Compound & Space group & Case & Theory & Remark & Result \\
\hline
α-Al$_2$O$_3$ & - & complex of aluminum-site germanium and aluminum-site magnesium, charge 0, atom: Ge with 6 O at 1.88 to 1.92 Å, part of the defect & r2SCAN ΔSCF & such values missed their lab check & Ge 2p core-level shift with respect to Ge_Al in the +1 charge state -0.56 eV; Ge 2p BE shift due to initial-state effects, relative to the Ge-on-Al defect at q = +1 -0.57 eV; final-state component of the Ge 2p CLS (vs. Ge_Al with q = +1) 0.01 eV \\
α-Ge & - & complex of bismuth on a lattice site and an interstitial hydrogen atom, at the measured lattice, charge 0, atom: Ge with 1 H at 1.59 Å, 3 Ge at 2.42 Å and 1 Bi at 3.02 Å, 1.6 Å from the defect & r2SCAN ΔSCF & such values missed their lab check; one k-point can split like atoms by about 0.3 eV & ΔE$_B$(Ge 2p) relative to the perfect crystal -0.18 eV; initial-state Ge 2p binding-energy shift with respect to the pristine crystal -0.22 eV; screening contribution to the Ge 2p binding-energy shift with respect to the pristine crystal 0.04 eV \\
GeO$_2$-on-germanium system with (110) substrate orientation & - & Ge atom (bonded to 3 Ge at 2.48 to 2.50 Å; 0.0 Å from the defect's centre; 0.5 Å into the Ge from the interface) at a Ge dangling bond (backed by three Ge) (charge -1; 0.5 Å into the Ge from the interface) in a stack & PBEsol ΔSCF on HSE06 geometries & atoms' shifts narrowly missed their lab check; one small model of the interface & germanium 2p core-electron binding energy relative to its average inside the Ge with the defect absent -0.97 eV; initial-state contribution to the Ge 2p core-level shift relative to the mean line position inside the defect-free Ge -1.08 eV; Ge 2p final-state shift, referenced to the mean peak position in the interior of the pristine Ge 0.11 eV \\
monoclinic ZrO2 & P21/c & Ge on Zr's site next to Nb on Zr's site, charge -1, atom: Ge with 3 O at 1.94 to 2.03 Å, part of the defect & PBEsol ΔSCF on r2SCAN geometries & such values missed their lab check & Ge 2p core-level shift with respect to Ge_Zr in the 0 charge state -1.81 eV \\
Si$_{0.5}$Ge$_{0.5}$ grown pseudomorphically on Si(001) & - & Ge atom (bonded to 2 Ge at 2.46 Å and 1 Si at 2.46 Å; 2.1 Å from the defect's centre; 4.7 Å into the Si0.5Ge0.5 from the interface) at a Si vacancy (charge -2; 3.5 Å into the Si0.5Ge0.5 from the interface) in a stack & HSE06 ΔSCF & atoms' shifts narrowly missed their lab check; one small model of the interface & Ge 2p XPS peak shift towards higher binding energy from the mean peak position inside defect-free Si$_{0.5}$Ge$_{0.5}$ -0.95 eV \\
SiO$_2$/Si$_{0.75}$Ge$_{0.25}$(001) strained to Si & - & Ge atom (bonded to 4 Si at 2.41 to 2.70 Å; 2.1 Å from the defect's centre; 7.4 Å into the Si0.75Ge0.25 from the interface) at a Ge vacancy (charge -2; 6.3 Å into the Si0.75Ge0.25 from the interface) in a stack & HSE06 ΔSCF & atoms' shifts narrowly missed their lab check; one small model of the interface; the alloy is an ordered stand-in & defect-induced shift in the Ge 2p binding energy of the same atom -1.09 eV \\
HfO2/SiO2 on Si0.75Ge0.25(001) strained to Si & - & Ge atom (bonded to 2 Si at 2.35 Å, 1 P at 2.35 Å and 1 Ge at 2.45 Å; bonded to the added P; 1.8 Å into the Si0.75Ge0.25 from the Si0.75Ge0.25/SiO2 interface at the channel's lower face) at a Si dangling bond (backed by two Ge and one Si) with P in place of the Si (charge 0; 0.5 Å into the Si0.75Ge0.25 from the Si0.75Ge0.25/SiO2 interface at the channel's lower face) in a stack & HSE06 ΔSCF & atoms' shifts narrowly missed their lab check; one small model of the interface; the alloy is an ordered stand-in & defect-induced shift in the Ge 2p binding energy of the same atom 0.28 eV \\